First-principles data

Ca4Rh3H12(2 1 1) surface (Im-3m), terminated by H over H (out of 4 H) and Ca2RhH2 by DFT-r2SCAN => work function 2.78 eV